Computed values

[r²SCAN on HSE06 geometries] ferroelectric orthorhombic HfO₂, (V_{O} + V_{O}) complex, charge +1, spin 1/2, on the O site with 3 Hf at a mean 2.10 Å and the O site with 4 Hf at a mean 2.18 Å, about C1 symmetry, nucleus: Hf with 6 O at 2.03 to 2.20 Å, 5.12 Å from the atom with the most spin (remark: hardly checked against measurements for such a metal; the electron may be partly the host's own; the orbital term is left out, and may be large; the isotropic part lacks core polarization): isotropic component of the ¹⁷⁷Hf hyperfine tensor = 16.9 MHz, dipolar ¹⁷⁷Hf hyperfine coupling constant T (A∥ = a_iso + 2T) = 1.39 MHz
[a collision-limit estimate on ωB97M(2)//PBE0-D3(BJ)] gas-phase reaction HfF2Cl2 → HfF2Cl + Cl (remark: not checked against measurements): log10 k∞ (s⁻¹), upper bound, 200 °C = -38.8, log10 k∞ (s⁻¹), upper bound, 300 °C = -29.1, log10 k∞ (s⁻¹), upper bound, 400 °C = -22.3
[r²SCAN+rVV10] clean Si0.5Ge0.5(001)-2×1, band of the symmetric Si-Cl stretch of Cl bonded to Si (mixed with the Si-Si stretch of SiH bonded to two Cl and Si; one mode per cell) at the reacting site after the step SiH2Cl2(g) → SiHCl2* + H* (at the two atoms of one dimer (bare Si and bare Si)), cell area 2.5 nm² (remark: the product may have lower forms): harmonic normal-mode frequency = 534 1/cm
[PBE0-D3(BJ)//ωB97X-D3(BJ)] gaseous ZrCl3I, name: trichloroiodozirconium (remark: not checked against measurements): adiabatic ionization energy = 9.78 eV, AEA = 1.73 eV